Computed values

compound  space group  case  functional  remark  result
amorphous 2:3:1 indium-gallium-zinc oxide  -  In atom (bonded to 6 O; 3.53 Å from the defect) at interstitial H (charge +1; as a hydroxyl; nearest metals Ga at 2.5 Å, Zn at 2.6 Å, Zn at 2.8 Å, In at 2.9 Å and In at 2.9 Å)  DFT (r2SCAN)  not checked against measurements; a learned potential made the glass; without the cell's charged background, about 0.2 eV higher per unit of positive charge; with the core hole its sign may differ  initial-state ΔBE(In 1s) vs. the In mean in the defect-free film -0.07 eV; initial-state In 1s core-level shift (CLS) from the same atom's binding energy in the pristine structure 0.03 eV
vitreous GeS2  -  reaction Ge-S + H2S → Ge-SH + H-S of one molecule with one Ge-S bond, at a typical Ge–S–Ge linkage of 98°, breaking bond 2.21 Å, target Ge bonded to 4 S, leaving S to 2 Ge  transition-state theory on r²SCAN+rVV10  not checked against measurements; a learned potential made the glass; no tunnelling or back reaction  decadic logarithm of the kinetic prefactor in s⁻¹ with the zero-point vibrational term at 25 °C 14.1; decadic logarithm of the rate coefficient in s⁻¹ for a molecule in the site neighbouring the bond at 400 °C 5.4; decadic logarithm of the rate in s⁻¹, normalised per bond, with the dissolved molecules in equilibrium with 1 bar of gas at 400 °C -5.2; decadic logarithm of the kinetic prefactor in s⁻¹ with the zero-point vibrational term at 400 °C 13.2; decadic logarithm of the rate coefficient in s⁻¹ for a molecule in the site neighbouring the bond at 900 °C 8.5; decadic logarithm of the rate in s⁻¹, normalised per bond, with the dissolved molecules in equilibrium with 1 bar of gas at 900 °C -0.6
AlN in the flat-layer P6_3/mmc-type hexagonal structure (planarity imposed), with Zn on 16.7% and Ti on 16.7% of cation sites  -  epitaxial constraint: wurtzite-phase (0001), biaxial strain 0%, single quasirandom configuration, Al32Zn8Ti8N48  r²SCAN+rVV10  -  average QTAIM atomic charge of Al 2.52 e; average QTAIM atomic charge of Zn 1.14 e; average QTAIM atomic charge of Ti 2.04 e; average QTAIM atomic charge of N -2.21 e
HfSiO4  I41/amd  La on Hf's site next to La on Hf's site, charge -1, spin 1/2, about C2h symmetry, nucleus: La with 8 O at 2.27 to 2.50 Å, part of the defect, 2.33 Å from the atom with the most spin, mean of 2 alike  r²SCAN on HSE06 geometries  the isotropic part lacks core polarization  isotropic part of the ¹³⁹La hyperfine tensor 3.01 MHz; axial component T of the ¹³⁹La A-tensor (A∥ = a_iso + 2T) 49.0 MHz
Ir(CH2CHCHCH2)Cp/H2O thermal ALD process for Ir on Ir(100)  -  doses: 10 Pa for 2 s then 100 Pa for 10 s, with 5 s purges  a mean-field microkinetic model on rev-vdW-DF2 (worse than guessing on published processes)  this model missed its lab check; the model has no sink for the precursor's carbon, so any that stays limits growth; self-limited growth  net Ir GPC at 300 °C 1.8 atoms/nm²; net Ir GPC at 400 °C 1.7 atoms/nm²
SiC  F-43m  N on Si's site at the C core of the Lomer edge dislocation, Burgers vector 1/2⟨110⟩, line along ⟨110⟩, glide plane (001), core structure: 5/7 ring, one defect per 12.3 Å of line  HSE06 on r²SCAN geometries  the same calculation in r2SCAN missed its lab check in Si; the crystal between the cell's cores is strongly sheared  binding energy to the dislocation (positive = attractive) at a Fermi level 0.34 eV above the VBM 2.51 eV; binding energy to the dislocation (positive = attractive) at a Fermi level 2.18 eV above the VBM 2.62 eV
polar orthorhombic (Pca21) Hf0.5Zr0.5O2 with Ce on 12.5% of the cation sites  -  clamped to the polar phase's (111) plane at 0% biaxial strain, in its own lowest orientation, one quasi-random Hf14Zr14Ce4O64 cell  DFT (PBEsol)  not checked against measurements  shortest pseudocubic lattice parameter 5.093 Å; intermediate pseudocubic lattice constant 5.121 Å; long-axis lattice parameter of the pseudocubic cell 5.271 Å
ZrSiO4  I41/amd, tetragonal  interstitial P atom  DFT (r2SCAN)  the guest may have taken a host atom's site  Bader charge on P for defect charge state q = +5 3.91 e